DFT results

the gas-phase reaction NiMe2(tmeda) → NiMe(tmeda) + Me, tmeda: tetramethylethylenediamine / r2SCAN-D4//PBE0-D3(BJ) / enthalpy of bond dissociation at 298 K 210.9 kJ mol⁻¹
polar o-ZrO2 with 3.12% of the cations replaced by Ca and 1.56% of the O sites left vacant as compensation, uniform switching through the tetragonal structure, (111) film, ε_biax = -1%, one quasirandom Zr31CaO63 cell / r2SCAN+rVV10 / transition-state cell volume normalised by the number of cation sites 33.79 Å^3 / theoretical energy gap (at the transition state) 4.17 eV
non-crystalline In–Ga–Zn oxide with [In]:[Ga]:[Zn] = 10:1:1, In atom (neighbours O at 2.06, 2.09, 2.12, 2.15 and 2.17 Å; nearest metal In at 3.23 Å; 3.88 Å from the defect) at interstitial H (charge +1; as a hydroxyl; nearest metals Ga at 2.4 Å, In at 2.6 Å, In at 2.9 Å, In at 3.1 Å and In at 3.3 Å) / HSE06 on r2SCAN geometries (remark: such values missed their lab check, which had only other elements; a learned potential made the glass; includes a lasting rearrangement of the glass) / C_Q(¹¹⁵In) 205 MHz / EFG tensor asymmetry 0.45
monoclinic HfO2 in P21/c, No. 14, C-for-O substitution, charge +3, spin 1/2, on the O site with 3 Hf at a mean 2.08 Å, about C1 symmetry, nucleus: O with 4 Hf at 2.12 to 2.28 Å, 2.52 Å from the atom with the most spin / hybrid DFT (HSE06) / smallest-magnitude principal value of the ¹⁷O hyperfine tensor -9.65 MHz / ¹⁷O principal hyperfine coupling constant (middle by magnitude) -9.81 MHz / largest-magnitude principal value of the ¹⁷O hyperfine tensor -19.8 MHz / core-polarisation term of the isotropic ¹⁷O HFCC 2.18 MHz
low-density non-crystalline InGaZnO4 (mass density 5.24 g/cm³), Zn atom (bonded to 4 O; to 3 O without the defect; 3.80 Å from the defect) at an O vacancy holding two H (charge 0; as two H on metals; the missing O was bonded to 1 In, 1 Ga and 1 Zn; nearest metals Ga at 1.7 Å, Zn at 1.8 Å, In at 2.7 Å, Zn at 2.8 Å and In at 3.5 Å) / DFT (r2SCAN) (remark: such values missed their lab check; a learned potential made the glass) / ⁶⁷Zn NQCC (C_Q) 24.3 MHz / EFG tensor asymmetry 0.37
gas-phase silylation reaction AlH(CH3)2 + SiHCl3 → Al(SiCl3)(CH3)2 + H2 / transition-state theory with Eckart tunneling on CCSD(T)//ωB97X-D3(BJ) (remark: not checked against measurements) / log₁₀[k∞(100 °C)/(cm³ molec⁻¹ s⁻¹)] -29.3 / log₁₀[k∞(200 °C)/(cm³ molec⁻¹ s⁻¹)] -26.3 / log₁₀[k∞(300 °C)/(cm³ molec⁻¹ s⁻¹)] -24.3 / log₁₀[k∞(400 °C)/(cm³ molec⁻¹ s⁻¹)] -22.8
an O vacancy with added 2 F near the interface of amorphous Al2O3 on bixbyite In2O3(001), 5.2 Å into the amorphous Al2O3 from interface 1 / hybrid DFT (HSE06) (remark: one site in one model; a nearby site is lower; a lower state of another sort isn't counted; a lower structure may be missing; not checked against measurements) / passivation energy E_pass relative to F2 molecules at EF = E_VBM + Eg/2 of bixbyite In2O3 (< 0 if exothermic) -6.30 eV / passivation reaction energy (negative if exothermic) from 2 HF, releasing H2 (Fermi level at mid-gap of bixbyite In2O3) -0.49 eV
reaction [Ga(NH2OH)(H2O)5]³⁺ ⇌ [Ga(NH2OH)(OH)(H2O)4]²⁺ + H⁺ in aqueous solution, ligand, in any protonation state: hydroxylamine / PBE0-D3(BJ)/SMD//B3LYP-D4 with no outer waters and a literature proton hydration energy (remark: the same calculation in ωB97M-V/SMD missed its lab check; the method's mean absolute error on like measurements is 4.1 log units) / acid dissociation constant (pKa) at 25 °C -2.2
wurtzite GaN containing 8.33 at.% lanthanum relative to total cations, (0001) film, εxx = εyy = +2%, single SQS cell (Ga44La4N48) / DFT (LDA) (remark: not checked against measurements) / a lattice parameter 3.287 Å / c 5.143 Å
Cu2O(100) with 5.6 bridging OH per nm² (a model of copper's native oxide), reaction O-H* + Hf(MeCp)2Me(OMe) → O-Hf(MeCp)2(OMe)* + CH4 (Hf(MeCp)2Me(OMe) = methoxo(methyl)bis(methylcyclopentadienyl)hafnium), 1.43 nm² cell / r2SCAN+rVV10 / Hf-O distance of the bond formed in the reaction, in the product geometry 1.98 Å
ClF3(ads) on a-SiO2, Si-CH3 site density 4.1 /nm², coverage 0.69 per nm², reacted: split into FCl (unbound), CH3F (with CH3 from the surface, unbound) and F (on Si), 2 Cl-F bonds opened / r2SCAN+rVV10 (remark: not checked against measurements; one small patch, and a learned potential made the glass; other products may be lower) / reaction energy for chemisorption from the gas, with reaction at the surface (negative = exothermic) -5.96 eV
CH3CH2CH2* → CH3CHCH2* + H* on the Si-terminated Mo3Si(110) surface / harmonic transition-state theory on r2SCAN+rVV10//rev-vdW-DF2 (remark: the same calculation in rev-vdW-DF2 missed its lab check on barriers) / log10 of the rate constant of the forward reaction in s⁻¹ at 200 °C 1.5 / log10 of the rate constant of the forward reaction in s⁻¹ at 300 °C 3.4 / log10 of the rate constant of the forward reaction in s⁻¹ at 400 °C 4.8 / log10 of the reverse rate constant in s⁻¹ at 300 °C, per site at unit coverages 9.9
gas-phase dissociative ionization e⁻ + ZrF4(py) → ZrF4 + pyridine⁺ + 2 e⁻, py: pyridine / B2GP-PLYP-D3(BJ)//ωB97X-D3(BJ) (remark: not checked against measurements) / Eth (thermochemical, 0 K) 10.27 eV
Si-Ge hydrolysis aided by H2NCH2CH2NH2 (aqueous, SiGe modeled as the cluster Si(GeH3)(OH)2-GeH3), associative attack at 1 molar etchant, with 3 more water molecules included explicitly / ωB97M-V/SMD//B3LYP-D4 (remark: this method missed its lab check) / G_rel of the reactant complex (RC) at 25 °C, with the infinitely separated reactants set to zero 1.3 kJ mol⁻¹ / G_rel of the Si–O bond-forming, H-transfer transition state TS1 (25 °C, zero at separated reactants) 39.6 kJ mol⁻¹ / ΔG for forming the first intermediate, an adduct, from the separate reactants at 25 °C 22.7 kJ mol⁻¹ / Gibbs free energy of the second intermediate (bond cleaved, new group on the central atom) relative to the separated reactants at 25 °C -20.6 kJ mol⁻¹ / Gibbs energy ΔG of transition state 3 (hydrogen transfer step) with respect to infinitely separated reactants at 25 °C 0.9 kJ mol⁻¹ / relative free energy of the product complex (PC) at 25 °C, with the sum of the isolated reactants set to zero -93.9 kJ mol⁻¹
bare tungsten(110), triisobutylaluminium adsorbed, 1.48 nm² supercell / RPBE//r2SCAN+rVV10 (remark: not checked against measurements) / adsorption energy for molecular (undissociated) adsorption, negative if favourable -0.01 eV
SiH3F* -> SiH3* + F* on IrSi(011) with Si termination, in the b < a < c setting / optB88-vdW//rev-vdW-DF2 (remark: the same calculation in rev-vdW-DF2 missed its lab check; it probably has a faster way to split) / activation barrier relative to the adsorbed reactant 0.44 eV / transition-state level on the energy profile, with the gas-phase reactant as zero 0.14 eV
two-atom system of uncharged Ti and Bi in free space, energies in the center-of-mass system, classical scattering by the repulsive branch of the lowest state identified / scalar-relativistic LDA (remark: not checked against measurements) / MTCS at 100 eV 4.97 Å² / MTCS at 300 eV 3.07 Å² / MTCS at 1000 eV 1.65 Å² / MTCS at 3000 eV 0.874 Å²
cubic Al in Fm-3m, No. 225, isolated 0.92 nm thick (111) slab, conduction along [1-21] at 300 K, 4 atomic planes thick / RPBE on rescaled r2SCAN geometries (remark: not checked against measurements) / ballistic conductance per unit width at E − EF = -0.2 eV 15.0 G₀/nm / ballistic conductance per unit width at E − EF = -0.1 eV 15.9 G₀/nm / ballistic conductance per unit width at E − EF = +0.1 eV 16.5 G₀/nm / ballistic conductance per unit width at E − EF = +0.2 eV 16.7 G₀/nm
reaction HBr* → Br* + H* on Si-terminated TiSi(210) (axes b < c < a) / rev-vdW-DF2 (remark: this method missed its lab check; the saddle is mainly another motion than the bond's breaking) / activation barrier relative to the adsorbed reactant 0.05 eV / transition-state level on the energy profile, with the gas-phase reactant as zero -0.48 eV
Si(100)-(2×1), with one Br on each dimer atom, etch step (*Si)2SiBr2 + HBr(g) → (*Si)SiBr3 + *SiH (HBr breaking the Si-Si back bond; once the site has reacted with 1 HBr), 1.18 nm² cell / r2SCAN+rVV10 (remark: includes the strain of a crowded layer) / product-state length of the new Si-Br bond 2.21 Å / product-state length of the new Si-H bond 1.48 Å
interstitial O near the interface of amorphous HfO2 on amorphous InGaZnO4, 1.8 Å into the amorphous HfO2 from interface 1, bonded to 3 Hf at charge +2, bonded to 1 Ga + 2 Hf + 1 In at charge -2 / HISS (remark: one site in one model; the defect moves or rebonds away from this site; not converged with the cell's size; the same calculation in HSE06 missed its lab check) / effective electron correlation energy, U_eff, of the defect in charge state +1 -0.68 eV
borophosphosilicate glass with a 3:2:14 molar ratio of boron to phosphorus to silicon (model composition Si28B6P4O75), one Kr atom, bottleneck in one cell, ring of 5 Si + 1 B + 1 P + 7 O, center 2.05 Å from the closest atom of the pristine glass, closest contact d(Kr–O) = 2.66 Å / r2SCAN on r2SCAN+rVV10 geometries (remark: not checked against measurements; the glass is a bond-switching model) / activation energy for permeation, from the gas phase to the top of the easiest path through the glass 1.83 eV / Ea for diffusion (highest transition state on the easiest route through the glass vs. the most stable site) 1.71 eV
amorphous In-Ga-Zn oxide (In:Ga:Zn = 1:3:2), Zn atom (bonded to 4 O; 3.85 Å from the defect) at an O vacancy (charge +2; the missing O was bonded to 1 In, 1 Ga and 1 Zn; nearest metals Zn at 2.4 Å, In at 2.5 Å, Ga at 2.8 Å, Zn at 3.1 Å and Zn at 3.3 Å) / HSE06 on r2SCAN geometries (remark: such values missed their lab check; a learned potential made the glass; the sign means little, as η is near 1) / ⁶⁷Zn NQCC (C_Q) -24.3 MHz
monoclinic ZrO2 in P21/c, No. 14, Re-for-Zr substitution, net magnetization 2 μB (q = -1), 1 μB (q = -2), metastable geometry for q = -1 / DD-r2SCAN (remark: one charge is never the lowest (negative U); the spin is unsure; such values missed their lab check) / reorganisation energy λ for q = -1, starting at the q = -2 equilibrium geometry 1.04 eV / Huang-Rhys parameter for charge state -1, from the relaxed geometry of charge state -2 36 / effective phonon energy at charge -1, -1/-2 configuration coordinate 23 meV / reorganisation energy λ for q = -2, starting at the q = -1 equilibrium geometry 0.93 eV / Huang-Rhys parameter for charge state -2, from the relaxed geometry of charge state -1 28 / effective phonon energy at charge -2, -1/-2 configuration coordinate 26 meV